Simulation summary

- Ru on the Ni sublattice at the Σ9 (221)[1-10] symmetric tilt GB of CsCl-ordered NiAl, substitutional at a Ni site 2.8 Å from the GB plane, one solute per 0.74 nm²: r²SCAN (remark: not checked against measurements) segregation energy from a substitutional site in bulk NiAl (negative if bound) 0.38 eV